Simulation summary

## clean Cu(111), reaction Ru(tmm)(CO)3 → Ru(tmm)(CO)2* + CO* (Ru(tmm)(CO)3 = tricarbonyl(trimethylenemethane)ruthenium) at a full inhibitor layer of p-toluidine (bound by toluidine → C7H8N* + ½ H2; 4.0 per nm²), less one molecule per cell,, 1.48 nm² cell
r²SCAN+rVV10 results
remark: not checked against measurements; the inhibitors move aside, over an unknown barrier; the top may be a constrained point on the way into the layer
transition-state energy referenced to the reactants at infinite separation: -0.09 eV
transition-state energy difference between the inhibited and uninhibited surfaces (inhibited − uninhibited, each at its best site): 0.53 eV

## bare TiN(100), reaction Ru(acac)2(CO)2 → C12H13O6Ru* + H* (by C-H scission, with the H going to the surface's N; Ru(acac)2(CO)2 = bis(acetylacetonato)dicarbonylruthenium) at a full inhibitor layer of aniline (bound by aniline → C6H6N* + ½ H2; 4.5 per nm²), less one molecule per cell,, 1.78 nm² cell
optB88-vdW//r²SCAN+rVV10 results
remark: not checked against measurements
final-state energy with products adsorbed, relative to reactants at infinite separation: 0.84 eV

## methyl-terminated amorphous SiO$_2$ with residual OH (2.8 Si-CH$_3$ and 1.4 OH per nm²), a model of SiOCH, reaction O-H* + Si(NCO)4 → O-Si(NCO)3* + HNCO, 1.45 nm² cell, gas at 10 Pa
transition-state theory on rev-vdW-DF2//r²SCAN+rVV10 results
remark: not checked against measurements; one patch of a glass that a learned potential made; the slab may have a lower form
k$_B$ T² d ln k$_{des}$/dT for the gaseous product at 250 °C: 0.31 eV
decadic logarithm of the rate constant for release of the gaseous product from the surface in s⁻¹ at 250 °C: 12.3

## clean W(110), reaction HfCp(NMe2)3 → C11H22HfN3* + H* (by C-H scission; HfCp(NMe2)3 = (cyclopentadienyl)tris(dimethylamido)hafnium) at a full inhibitor layer of 1-octanethiol (bound by OctSH → C8H17S* + ½ H2; 6.1 per nm²), 1.48 nm² cell, gas at 10 Pa
transition-state theory on optB88-vdW//r²SCAN+rVV10 results
remark: not checked against measurements; from a constrained structure, not a true saddle; the final products' energy is unknown; the inhibitors move aside, over an unknown barrier; with estimated vibrations
log10 of net reaction events per site per second at 150 °C, disregarding competing reactions: -169.1
log10 of net reaction events per site per second at 250 °C, disregarding competing reactions: -138.1
log10 of net reaction events per site per second at 350 °C, disregarding competing reactions: -117.1